Calculated properties

Crystal; Space group; Case; Method; WF [eV]
Zr6Zn5Ga(011) slab; #71; top layer half a layer of Zn, then Zr, Zn, Zr, Zn, Zr and Ga; r²SCAN; 3.73
A15 niobium-germanium(110) slab; -; top layer half a layer of Ge, then Nb; r²SCAN; 4.13
LaPdGa(100) slab; #62; top layer La, then Ga; r²SCAN; 2.45
CaMo6S8(10-11) slab; #148; top layer Ca, then S; r²SCAN; 3.33
RbMg4Mn6O15(110) slab; #229; top layer O (out of RbMg2O3), then 2 Mn; r²SCAN; 6.60
La2Rh3Ir(0001) slab; #166; top layer half a layer of Ir, then La; r²SCAN; 2.98
Ni2GeSi(011) slab; #26; top layer half a layer of Ge, then Si; r²SCAN; 4.77
La2YRhAl3Si2(011) slab; #38; top layer Si, then La; r²SCAN; 3.18
TiGeSi(001) slab; #43; top layer half a layer of Si, then Ti; r²SCAN; 4.12
InP3 (indium triphosphide); #166; (01-12)-oriented surface, top layer 2 P, then P; r²SCAN; 5.17
La8GeSe3S4(0001) slab; #166; top layer 4 S, then 4 La; r²SCAN+rVV10; 5.47
CsCl-type SmCd; Pm-3m; (110) surface, ending in SmCd over SmCd; r²SCAN; 3.46
HfTiCu2Sn4; P4mm; (100) surface, ending in TiCuSn2 over HfCuSn2; r²SCAN; 4.47
Dy2RuB6(041) slab; #55; top layer B, then 2 B; r²SCAN; 3.79
YIr6Ge3Si(10-10) slab; #187; top layer half a layer of Ir, then Y; r²SCAN; 3.58
SmAgSi; P-62m; (10-10) surface, ending in half a plane of Ag over Si; r²SCAN; 3.90
Ti6Ir7Al16(100) slab; #225; top layer 4 Al, then Ti4Ir3; r²SCAN; 3.81
PrOs4B4; P42/n; (001) surface, ending in Os2B2 over Pr; r²SCAN; 4.20
L21 Pd2TiSn(110) slab; -; top layer Pd2TiSn, then Pd2TiSn; r²SCAN; 4.42
Ca2Pd2Al(110) slab; #15; top layer Ca, then Pd; r²SCAN; 2.53
Tb3Tl5; Cmcm; (111) surface, ending in Tl over Tl and Tb; r²SCAN; 3.92
Ti2NbSi6; C222; (110) surface, ending in 2 Si over Si; r²SCAN; 4.37
Gd5Au2Sb(110) slab; #140; top layer Gd2Sb2, then 2 Gd; r²SCAN; 3.27
SmPt4In; F-43m; (100) surface, ending in half a plane of Sm over 2 Pt; r²SCAN; 3.57
Sc5Ag4In(100) slab; #123; top layer 4 Ag (out of Ag4In), then 5 Sc; r²SCAN; 4.05
C14 SrMg2; P63/mmc; (0001) surface, ending in half a plane of Mg over Sr; r²SCAN; 2.59
Mg6In5Sn(011) slab; #71; top layer Mg, then Sn; r²SCAN; 3.72
Nb5Si3 (pentaniobium trisilicide); #140; (001)-oriented surface, top layer Si, then 2 Nb; r²SCAN; 4.84
La2Pd3AuSn2(10-10) slab; #156; top layer half a layer of Sn, then LaPd2; r²SCAN; 3.86
La2RhBi4; P-4m2; (001) surface, ending in 2 Bi over La; r²SCAN+rVV10; 5.00
Y3Ru4Ge13; Pm-3n; (210) surface, ending in 2 Ge (out of 3 Ge) over Ge; r²SCAN; 4.22
Ti2SnC MAX phase; P63/mmc; (0001) surface, ending in Ti over C; r²SCAN; 4.59